Calculated properties

Calculations on an O atom (bonded to C and Ru, and to Ru of the surface; O-C 1.29 Å, O-Ru 2.12 Å, O-surface Ru 2.30 Å; one of 2 alike) of intact adsorbed Ru(acac)3 on adsorbate-free Ru (0001) facet (adsorbed at an areal density of 0.63/nm²) with r2SCAN ΔSCF on r2SCAN+rVV10 geometries (remark: its lab check passed, but had no case like this; partly dissociated, with a bond stretched by over 18%) yield an O 1s BE (vs. EF, one-point calibration to experiment) of 531.95 eV.

With r2SCAN, we obtain for the recoil ejection of Cl from the surface of bare amorphous InGaZnO4 plus 1.7 HCl/nm² (primary knock-on atom Cl, 0.61 Å deeper than the outermost atom, 1 Cl–Ga bond to the slab, directed along the normal toward vacuum, 1.16 nm² cell, 0 K) (remark: a learned potential made the glass) a pre-kick Cl-Ga surface-attachment bond length of 2.15 Å, a net atomic charge from Bader analysis of the Cl atom about to be kicked of -0.59 e and an average QTAIM charge of the Ga atoms directly bonded to it before the impulse of 1.78 e.

With PBEsol on rescaled r2SCAN geometries, we obtain for a freestanding [110]-oriented nanowire, 0.63 nm in diameter, of Ru-Al compound Ru2Al3 (I4/mmm, #139) (10 atoms per unit cell, composition Al6Ru4, T = 300 K, transport along the wire axis) (remark: not checked against measurements) a Sharvin conductance at a Fermi-level offset of -0.2 eV of 4.86 G₀, a Sharvin conductance at a Fermi-level offset of -0.1 eV of 4.70 G₀, a Sharvin conductance at a Fermi-level offset of +0.1 eV of 4.69 G₀ and a Sharvin conductance at a Fermi-level offset of +0.2 eV of 4.78 G₀.

With DD-RSH-CAM, we obtain for interstitial Pd in CuAu-ordered GaAlAs2 (P-4m2) (an ordered alloy) (remark: a lower state may be missing; a further charge may be stable; this method missed its lab check) a highest thermodynamically stable charge state of 1 e and a lowest value of q among the stable charge states of 0.00 e.

With r2SCAN+rVV10, we obtain for the etch step (*Ge)Ge(OH)3 + H2O(g) → *GeH + Ge(OH)4(g) (H2O breaking the last Ge-Ge back bond; once the site has reacted with 2 H2O) on Ge(111) with a monolayer of H (one on each outermost Ge atom) (1.25 nm² surface cell) (remark: may include the relief of strain in an etched pit) a ΔZPE of reaction (isolated reactants to isolated products) of -0.04 eV.

Calculations on a surface Ta atom (bonded to 5 N, and to Si of the adsorbate; 0.5 Å below the adsorbate-free surface's top heavy atom) beside intact adsorbed SiHCl3 on bare cubic TaN(100), distorted (coverage 0.65 per nm²) with PBEsol ΔSCF on r2SCAN+rVV10 geometries (remark: its lab check passed, but had no case like this; the thin slab distorts; the surface is metastable, as it has a lower form; partly dissociated, with a bond stretched by over 18%; the slab is probably too thin, so it may be 0.4 eV off; its calibration, in a metal, may not carry over; at best metastable, as a reacted form is lower) yield a Ta 4f7/2 BE (vs. EF, one-point calibration to experiment) of 23.55 eV.

With HSE06, we obtain for a S dopant on an O site in magnesium oxide MgO (charge +1, spin 1/2, about D2h symmetry, nucleus: O with 6 Mg at 2.08 to 2.11 Å, 5.93 Å from the atom with the most spin, mean of 2 alike) a ¹⁷O hyperfine coupling (Axx + Ayy + Azz)/3 of -0.75 MHz, a ¹⁷O dipolar hyperfine coupling T (A∥ = a_iso + 2T) of -1.73 MHz, an eQV_zz/h at the ¹⁷O nucleus of -0.30 MHz, an electric field gradient asymmetry parameter of 0.39, an integrated spin magnetization in the atom's Voronoi volume of 0.010 electrons and an atomic p spin population ρp (PAW sphere) of 0.009 electrons.

With harmonic transition-state theory on RPBE//rev-vdW-DF2, we obtain for the reaction NO* → N* + O* on Si/Ti-terminated C54-TiSi2(131) (axes a < b < c) a log₁₀ of the forward rate constant kf (s⁻¹) at 200 °C of 9.4, a log₁₀ of the forward rate constant kf (s⁻¹) at 300 °C of 10.0, a log₁₀ of the forward rate constant kf (s⁻¹) at 400 °C of 10.5 and a log10 of the reverse reaction rate per site in s⁻¹ at unit coverages and 300 °C of -16.5.

With harmonic transition-state theory on optB88-vdW//rev-vdW-DF2, we obtain for the reaction Ni(CH2CHCH2)(Cp)* → Ni(CH2CHCH2)* + (Cp)* on Ni-terminated δ-Ni2Si(100) (axes b < a < c) precovered with 1.9 CH2CHCH2 per nm² (surface cell area 1.05 nm²) (remark: the same calculation in rev-vdW-DF2 missed its lab check on clean surfaces' barriers; the layer rearranges into a higher form than its reference, and a lower one may exist; an adsorbate's ring lies on the surface, and has nearly left its metal; may be too fast, as any rise to the separated fragments isn't counted) a log₁₀ of the forward rate constant kf (s⁻¹) at 200 °C of 11.3, a log₁₀ of the forward rate constant kf (s⁻¹) at 300 °C of 11.6 and a log₁₀ of the forward rate constant kf (s⁻¹) at 400 °C of 11.9.

With HSE06, we obtain for a P vacancy near the interface of pseudomorphic In0.5Ga0.5P on GaAs(001) (0.7 Å into the In0.5Ga0.5P from interface 1, at a site bonded to 3 Ga + 1 In) (remark: one site in one model; one charge is only metastable; this method missed its lab check) a defect level above the GaAs VBM for a change of charge from +3 to +2 with atoms frozen in the initial-state geometry of 0.35 eV, a reorganization energy in the final charge state, q = +3 → +2 of 0.46 eV and an offset ΔQ of the potential energy minima in the configuration coordinate diagram, +3/+2 of 7.7 amu^½ Å.

Calculations on the reaction Al(CH3)3I* + ZrI3* → Al(CH3)2I* + Zr(CH3)I3* on Al-terminated D023-ZrAl3(110) with optB88-vdW//rev-vdW-DF2 (remark: this method puts whole depositions too far uphill; an adsorbate has partly split) yield a reaction energy at infinite separation of the adsorbed species of -0.58 eV.

Calculations on the complex formed by an Al dopant on a Ti site and an O vacancy in rutile O2Ti (q = +1) with r2SCAN yield a ⟨q_Bader⟩ over 4 O atoms at 2.0 Å from the defect centre of -1.31 e, a Bader charge on a single O atom at 2.9 Å from the defect centre of -1.30 e, a ⟨q_Bader⟩ over 2 Ti atoms at 3.0 Å from the defect centre of 2.35 e, a ⟨q_Bader⟩ over 2 Ti atoms at 3.1 Å from the defect centre of 2.27 e, a Bader charge on a single O atom at 3.2 Å from the defect centre of -1.17 e and a ⟨q_Bader⟩ over 4 O atoms at 3.4 Å from the defect centre of -1.18 e.

With PBEsol ΔSCF on r2SCAN+rVV10 geometries, we obtain for a surface Ni atom (bonded to 4 Si, and to Cl and W of the adsorbate; 0.2 Å above the adsorbate-free surface's top heavy atom) beside intact adsorbed WCl5 on bare Pnma-NiSi(010) (shortest cell edge along b) (adsorbed at an areal density of 0.89/nm²) (remark: its lab check passed, but had no case like this; the thin slab distorts; the surface is metastable, as it has a lower form; its calibration, in a metal, may not carry over; at best metastable, as a reacted form is lower) a Ni 2p3/2 BE (vs. EF, one-point calibration to experiment) of 852.92 eV.

With HSE06 on r2SCAN geometries, we obtain for a Zn atom (bonded to 4 O; 3.76 Å from the defect) at interstitial H (charge -1; as H on metal; nearest metals Zn at 1.6 Å, Ga at 1.8 Å, In at 2.8 Å, In at 3.1 Å and In at 3.3 Å) in amorphous In-Ga-Zn-O (In:Ga:Zn = 2:1:2) (remark: such values missed their lab check; a learned potential made the glass; usually not the lowest form at this charge) a QCC C_Q for Zn-67 of 23.0 MHz.

With r2SCAN, we obtain for an O atom (bonded to 2 In and 2 Ga; 3.05 Å from the defect) at an O vacancy (charge 0; the missing O was bonded to 1 In, 2 Ga and 1 Zn; nearest metals In at 1.6 Å, Ga at 1.6 Å, Ga at 2.7 Å, Zn at 3.1 Å and Ga at 3.2 Å) in amorphous In-Ga-Zn-O (In:Ga:Zn = 3:2:1) (remark: such values missed their lab check; a learned potential made the glass; the structure isn't a minimum in HSE06) a C_Q(¹⁷O) of 2.80 MHz and a quadrupolar asymmetry parameter ηQ of 0.61.

With ωB97X-D3(BJ), we obtain for the first-order saddle point on the gas-phase ligand-exchange pathway from MoO2(CH3)Cl + Al(CH3)3 to MoO2(CH3)2 + Al(CH3)2Cl (on the singlet potential energy surface) a length of the breaking Mo–Cl bond of 3.00 Å, a Mo-Cl Mayer bond order (breaking bond) of 0.24, a length of the breaking Al–C bond of 3.12 Å, an Al-C Mayer bond order (breaking bond) of 0.07, a r(Mo–C) for the bond being formed of 2.13 Å and a Mayer bond order between the bond-forming Mo and C atoms of 1.02.